Calculated properties

BaF2(111) facet, reaction Ba* + 2 F* + 2 CO(g) → Ba vacancy + BaF2(CO)2(g) at a top Ba atom (originally bonded to 7 F), surface area of 1.48 nm² per cell; ωB97M-V//r2SCAN+rVV10 (remark: not checked against measurements); total reaction energy per atom removed 5.76 eV
amorphous ZrO2 on amorphous SiO2, O atom (bonded to 3 Zr at 1.96 to 2.18 Å; 3.3 Å from the defect's centre; 1.6 Å into the amorphous ZrO2 from the interface) at an O vacancy (charge +2; 2.8 Å into the amorphous ZrO2 from the interface) in a stack; PBEsol ΔSCF on HSE06 geometries (remark: atoms' shifts narrowly missed their lab check; one small model of the interface; includes a wider rearrangement of the stack; atoms move off their sites); E_B − ⟨E_B⟩ for O 1s (average taken inside the amorphous ZrO2 without the defect) 0.51 eV; oxygen 1s chemical shift excluding final-state screening, referred to the average photoemission line inside the amorphous ZrO2 film without the defect 0.37 eV; final-state shift ΔE_FS(O 1s) vs. the mean line inside a-ZrO2 without the defect 0.14 eV
α-cristobalite SiO2(101) with 4.9 single silanols per nm², reaction O-InEt2* + NH3 → O-InEt(NH2)* + C2H6 (co-reactant's ligand exchange; following O-H* + InEt3 → O-InEt2* + C2H6; the grafted In is bonded to one O and one OH of the surface), 1.63 nm² cell; HSE06-D3(BJ)//r2SCAN+rVV10 (remark: r2SCAN+rVV10 missed its lab check on barriers; a lower path may exist); forward barrier from the adsorbed state 1.24 eV; energy of the activated complex with the isolated reactants taken as zero 0.41 eV; backward activation energy from the adsorbed product complex 1.28 eV
a-InGaO (In:Ga = 1:5), Ga atom (bonded to 4 O at 1.81 to 1.84 Å), defect-free quenched configuration #3; r²SCAN (remark: such values missed their lab check; a learned potential made the glass); ⁷¹Ga quadrupole coupling constant (C_Q) 15.5 MHz; quadrupolar asymmetry 0.88
amorphous phase of In-Ga-Zn-O with 3:1:2 cation stoichiometry, O atom (neighbours Ga at 1.90 Å (which has 4 O), Zn at 1.98 Å (4 O), In at 2.13 Å (5 O); 1.72 Å from the defect) at an O vacancy (charge +2; the missing O was bonded to 3 In and 1 Ga; nearest metals Ga at 2.2 Å, In at 2.3 Å, In at 2.4 Å, In at 2.5 Å and Zn at 3.2 Å), convolved with a 1 eV broadening function, energies calibrated on the observed peak of ZnO; r2SCAN with a full core hole (remark: such values missed their lab check; a learned potential made the glass); E_onset (O K-edge, σ = 0.25 Mb) 532.18 eV; centre of gravity of the oxygen K-edge X-ray absorption spectrum over 528–548 eV 538.14 eV; photon energy of the 1st of 4 absorption maxima at the oxygen K edge 534.8 eV; O K-edge absorption peak energy (2nd of 4 peaks) 537.9 eV; energy position of peak 3 of 4 in the O K-edge absorption spectrum 540.0 eV; O K-edge NEXAFS peak position (4th of 4) 544.1 eV
Ba-doped monoclinic Hf0.5Zr0.5O2 (P21/c) with Ba on 6.25% of cation sites and charge-compensating vacancies on 3.12% of O sites, 0% biaxial strain relative to the polar phase's (111) plane, lowest-energy orientation for this phase, one Hf15Zr15Ba2O62 SQS cell; r²SCAN (remark: not checked against measurements); relative energy (polar Pca2_1 film = 0) 50.7 meV per formula unit
atomic O on the Si/Ti-terminated C54-TiSi2(131) surface, axis order a < b < c, 1.4 O·nm⁻², most stable site; r2SCAN+rVV10 on rescaled rev-vdW-DF2 geometries (remark: the same calculation in rev-vdW-DF2 missed its lab check on pure metals); ΔE_O = E(O*) − E(*) − [E(H2O, gas) − E(H2, gas)] -2.03 eV
rutile GeO2 (P42/mnm) with Cl on 2.08% of the O sites (1.5×10²¹ cm⁻³), periodic array of neutral dopants, at the undoped r2SCAN lattice; r²SCAN (remark: not checked against measurements); spin-orbit-induced change in the band-filling energy E_F − E_c of the undoped host at equivalent rigid-band electron doping 0.000 eV